ZnMnSSe (space group R3m) was studied in r²SCAN, where its magnetization M equals 0.00 μ_B/atom.